## As2 Ba1 Ru1 Ti1 (space group I-4m2, #119)
DFT-PBEsol results
resistivity times mean free path, ρλ (along c): 69.68 10⁻¹⁶ Ω m²

## MgAuZn2Se4 (space group I-42m), +2.4% biaxial strain in the (001) plane, other dimensions held
DFT-PBEsol results
lowest optical phonon at the zone centre (negative if imaginary): 39.41 cm⁻¹

## Au1 B1 Ti1 (space group P-3m1, #164)
DFT-PBEsol results
resistivity times mean free path, ρλ (in the basal plane): 20.45 10⁻¹⁶ Ω m²
resistivity times mean free path, ρλ (along c): 25.69 10⁻¹⁶ Ω m²
Poisson's ratio (Hill average): 0.287
longitudinal speed of sound in a polycrystal: 5.208 km/s
transverse speed of sound in a polycrystal: 2.847 km/s
elastic Debye temperature: 404.8 K

## Ag2Al2TeSe3 (space group C2)
DFT-PBEsol results
volume: 25.4 Å³ per atom